compound & space group & system & method & remark & result \\
\hline
Mn2B3 & Cmcm & (001) surface, ending in Mn2B3 over Mn2B3 & r²SCAN & - & displacement of surface manganese atoms away from the middle of the slab -0.01 Å; displacement of surface boron atoms away from the middle of the slab -0.05 Å \\
beta-Ca3N2 (01-12) & - & outermost layer Ca, subsurface N & r²SCAN & - & displacement of surface calcium atoms away from the middle of the slab -0.09 Å \\
LaRh3 (10-11) & R-3m, rhombohedral & outermost layer half a layer of La, subsurface Rh & r²SCAN & - & displacement of surface lanthanum atoms away from the middle of the slab -0.38 Å \\
cubic antiperovskite Ca3GeO & Pm-3m & (110) surface, ending in half a plane of Ca over CaGeO & r²SCAN & The ionisation energy lies outside the usual range, so it may be wrong & displacement of surface calcium atoms away from the middle of the slab -0.44 Å \\
Cs2PaF7 (10-1) & C2/c, monoclinic & outermost layer F, subsurface Cs & r²SCAN & - & displacement of surface fluorine atoms away from the middle of the slab -0.10 Å \\
Eu2AuGe3 (111) & Fmmm, orthorhombic & outermost layer 2 Ge, subsurface 2 Eu & r²SCAN & - & displacement of surface germanium atoms away from the middle of the slab -0.13 Å \\
Co4Ir5 & Immm & (011) surface, ending in CoIr2 over Co2Ir & r²SCAN & - & displacement of surface iridium atoms away from the middle of the slab 0.00 Å; displacement of surface cobalt atoms away from the middle of the slab -0.11 Å \\
Cs2CoF6 (111) & Fm-3m, cubic & outermost layer Cs, subsurface 3 F & r2SCAN+U & - & displacement of surface cesium atoms away from the middle of the slab -0.09 Å \\
CuRu2O6 (101) & P42/mnm, tetragonal & outermost layer O, subsurface RuO & r²SCAN & - & displacement of surface oxygen atoms away from the middle of the slab 1.16 Å \\
Sb & Pm-3m & (210) surface, ending in Sb over Sb & r2SCAN+rVV10 & - & displacement of surface antimony atoms away from the middle of the slab -0.11 Å \\
SrRuTaO6 & P312 & (0001) surface, ending in half a plane of Sr over 3 O & r²SCAN & - & displacement of surface strontium atoms away from the middle of the slab -0.49 Å \\
Bi2Ir2O7 & Fd-3m & (110) surface, ending in half a plane of BiIr over 2 O & r²SCAN & - & displacement of surface bismuth atoms away from the middle of the slab 0.05 Å; displacement of surface iridium atoms away from the middle of the slab -0.54 Å \\
PrCoSb2 & P4/nmm & (101) surface, ending in Sb over CoSb & r²SCAN & - & displacement of surface antimony atoms away from the middle of the slab 0.06 Å \\
Cu2MgSiTe4 & I-42m & (110) surface, ending in half a plane of Cu over Te & r2SCAN+rVV10 & - & displacement of surface copper atoms away from the middle of the slab -0.69 Å \\
Ba3MnSb2O9 (110) & C2/c, monoclinic & outermost layer half a layer of Ba2Mn2, subsurface O & r2SCAN+U & - & displacement of surface barium atoms away from the middle of the slab -0.11 Å; displacement of surface manganese atoms away from the middle of the slab -0.45 Å \\
A7 P (0001) & R-3m, rhombohedral & outermost layer P, subsurface P & r2SCAN+rVV10 & - & displacement of surface phosphorus atoms away from the middle of the slab 0.04 Å \\
CaMg2Au (100) & Cmcm, orthorhombic & outermost layer CaMg2Au, subsurface CaMg2Au & r²SCAN & - & displacement of surface calcium atoms away from the middle of the slab -0.09 Å; displacement of surface magnesium atoms away from the middle of the slab -0.04 Å; displacement of surface gold atoms away from the middle of the slab -0.19 Å \\
Cs2LiVO4 & Cmc21 & (010) surface, ending in Cs over Cs and O & r²SCAN & - & displacement of surface cesium atoms away from the middle of the slab -0.08 Å \\
Sr5Bi3 & P63/mcm & (10-11) surface, ending in half a plane of Sr over Bi & r2SCAN+rVV10 & - & displacement of surface strontium atoms away from the middle of the slab -0.47 Å \\
Ba2CaTe3 (10-12) & P-3m1, trigonal & outermost layer Ba2CaTe3, subsurface Ba2CaTe3 & r2SCAN+rVV10 & - & displacement of surface barium atoms away from the middle of the slab 0.00 Å; displacement of surface calcium atoms away from the middle of the slab -0.26 Å \\
Au3SnP7 (100) & P21/m, monoclinic & outermost layer Au2Sn, subsurface 2 P & r²SCAN & - & displacement of surface tin atoms away from the middle of the slab 0.00 Å; displacement of surface gold atoms away from the middle of the slab -0.46 Å \\
Pd2Be (101) & I4/mmm, tetragonal & outermost layer Pd, subsurface Be & r²SCAN & - & displacement of surface palladium atoms away from the middle of the slab -0.10 Å \\
rock-salt CeN (110) & - & outermost layer half a layer of CeN, subsurface CeN & r²SCAN & - & displacement of surface cerium atoms away from the middle of the slab -0.14 Å; displacement of surface nitrogen atoms away from the middle of the slab -0.38 Å \\
CaCuBi & P63/mmc & (0001) surface, ending in half a plane of Ca over CuBi & r2SCAN+rVV10 & - & displacement of surface calcium atoms away from the middle of the slab -0.47 Å \\